Computed values

## WSSe [P-3m1], two-dimensional crystal, N = 4 layers
LDA results
ionization energy: 4.67 eV